Fr2PoCl6 [#225] by r2SCAN+rVV10 => energy offset between the first and second valence bands 0.45 eV